Simulation summary

Calculations on cubic WCo₂ in Fd-3m, #227 with EAM (force field) yield a lowest zone-center optical phonon frequency (negative if imaginary) of 64.80 cm-1.
With PBE, we obtain for trigonal Ga₃P₂As in P3m1, #156 a lowest zone-center optical phonon frequency (negative if imaginary) of 62.15 cm-1.